Simulation summary

Q: What does DFT-PBEsol give for the (11-20) surface plane of titanium phosphide (TiP) in P63/mmc (film thickness 8.6 Å)?
A: The mean nearest-neighbour (NN) spacing is 2.378 angstrom, the geometric slab thickness excluding atomic radii is 7.353 angstrom and the closest atom–atom distance is 2.316 angstrom.

Q: What does DFT-PBE give for the (0001) surface plane of hexagonal vanadium disilicide (film thickness 10.6 Å)?
A: The mean nearest-neighbour (NN) spacing is 2.495 angstrom, the geometric slab thickness excluding atomic radii is 8.621 angstrom and the closest atom–atom distance is 2.454 angstrom.

Task: estimate the DFT-PBEsol result for the (10-10) surface plane of AuCuSn2 in P-3m1 (film thickness 14.7 Å).
Answer: mean nearest-neighbour (NN) spacing 2.640 angstrom, geometric slab thickness excluding atomic radii 13.07 angstrom and closest atom–atom distance 2.593 angstrom

Task: estimate the DFT-PBE result for the (010) surface plane of BaSb2 in C2/m (film thickness 10.3 Å).
Answer: mean nearest-neighbour (NN) spacing 3.093 angstrom, geometric slab thickness excluding atomic radii 7.621 angstrom and closest atom–atom distance 2.811 angstrom

Task: estimate the DFT-PBEsol result for the (110) surface plane of YNbPd in I4mm (film thickness 6.8 Å).
Answer: mean nearest-neighbour (NN) spacing 2.702 angstrom, geometric slab thickness excluding atomic radii 5.122 angstrom and closest atom–atom distance 2.569 angstrom

Q: What does DFT-PBE give for the (11-20) surface plane of Ni3CuSn2 in P-6m2 (film thickness 4.3 Å)?
A: The mean nearest-neighbour (NN) spacing is 2.569 angstrom, the geometric slab thickness excluding atomic radii is 2.996 angstrom and the closest atom–atom distance is 2.530 angstrom.

Q: What does DFT-PBE give for the (11-20) surface plane of ordered Ga0.5In0.5As0.5Sb0.5 in P3m1 (film thickness 6.6 Å)?
A: The mean nearest-neighbour (NN) spacing is 2.573 angstrom, the geometric slab thickness excluding atomic radii is 4.904 angstrom and the closest atom–atom distance is 2.443 angstrom.

Q: What does DFT-PBE give for the (100) surface plane of KMgAs in P4/nmm (film thickness 11.4 Å)?
A: The mean nearest-neighbour (NN) spacing is 2.916 angstrom, the geometric slab thickness excluding atomic radii is 9.340 angstrom and the closest atom–atom distance is 2.576 angstrom.

Q: What does DFT-PBEsol give for the (001) surface plane of rock-salt indium nitride (film thickness 9.3 Å)?
A: The mean nearest-neighbour (NN) spacing is 2.306 angstrom, the geometric slab thickness excluding atomic radii is 6.950 angstrom and the closest atom–atom distance is 2.302 angstrom.

Q: What does PBE+D3(BJ) give for a free-standing 2D crystal of ZrMoSe4 in Cm (number of layers: 2)?
A: The mean nearest-neighbour (NN) spacing is 2.579 angstrom, the thickness between the outermost atoms is 9.752 angstrom and the mean interlayer d-spacing is 6.239 angstrom.

Q: What does DFT (LDA) give for the (010) surface plane of ordered Ta0.5Nb0.5WO4 in Cmmm (film thickness 10.4 Å)?
A: The mean nearest-neighbour (NN) spacing is 1.945 angstrom, the geometric slab thickness excluding atomic radii is 10.01 angstrom and the closest atom–atom distance is 1.857 angstrom.

Task: estimate the DFT-PBE result for the (101) surface plane of LaMn2Si2 in I4/mmm (film thickness 3.8 Å).
Answer: mean nearest-neighbour (NN) spacing 2.497 angstrom, geometric slab thickness excluding atomic radii 2.796 angstrom and closest atom–atom distance 2.348 angstrom

Task: estimate the DFT-PBE result for the (11-20) surface plane of YAl3N4 in P3m1 (film thickness 4.9 Å).
Answer: mean nearest-neighbour (NN) spacing 1.898 angstrom, geometric slab thickness excluding atomic radii 3.937 angstrom and closest atom–atom distance 1.815 angstrom

Q: What does DFT-PBE give for the (10-10) surface plane of tungsten mononitride (WN) in P63mc (film thickness 10.1 Å)?
A: The mean nearest-neighbour (NN) spacing is 1.998 angstrom, the geometric slab thickness excluding atomic radii is 8.770 angstrom and the closest atom–atom distance is 1.962 angstrom.

Task: estimate the DFT-PBEsol result for the (100) surface plane of orthorhombic yttrium manganite (film thickness 5.6 Å).
Answer: mean nearest-neighbour (NN) spacing 1.941 angstrom, geometric slab thickness excluding atomic radii 4.494 angstrom and closest atom–atom distance 1.836 angstrom

Q: What does PBE+D3(BJ) give for a sheet of HfZr2S6 in C2/m (1 layer)?
A: The mean nearest-neighbour (NN) spacing is 2.551 angstrom, the thickness between the outermost atoms is 2.923 angstrom, the a is 3.635 angstrom and the b is 18.88 angstrom.